Simulation summary

Q: What does r2SCAN+rVV10 give for the SrMoO₄ (112) (scheelite structure)/Pt (111) interface?
A: The spacing is 1.92 Å.

Task: estimate the r2SCAN with HSE06 band edges result for a ZrBi/Ge (110) stack (remark: this method failed its lab check).
Answer: electron barrier 0.32 eV and hole barrier 0.33 eV

Task: estimate the r2SCAN+rVV10 result for the 1L-MoSSe (Se side down)/Os (0001) interface.
Answer: unrelaxed work of separation 1.195 J/m², spacing 2.502 Å, work function of the contact 5.516 eV and change of vacuum level on adding the sheet -0.244 eV

Task: estimate the r2SCAN+rVV10 result for Ru₂Si (100) covered by Pt (111).
Answer: work of separation 4.50 J/m², shortest distance across 2.32 Å and contact potential 1.01 eV

Q: What does DFT (r2SCAN) give for a Ti₃Ga/4H-SiC (0001̄) stack?
A: The interface energy is 0.28 J/m².

Q: What does r2SCAN+rVV10 give for KAuO₂ (011) covered by ZrSiO₄ (100)?
A: The work of separation is 0.78 J/m², the shortest distance across is 2.43 Å and the interface dipole is 1.74 eV.

Task: estimate the DFT (r2SCAN) result for a film of a-Al₀.₅Si₀.₅O₁.₅N₀.₁₇ on GaN (remark: a learned potential made the glass).
Answer: insulator density 2.473 g/cm³ and insulator's optical permittivity 2.427

Q: What does r2SCAN+rVV10 give for P21/m Zn3Mo2O9(001) on Fddd RuAl2(001)?
A: The work of separation is 1.31 J/m², the shortest distance across is 1.82 Å and the interface dipole is 1.52 eV.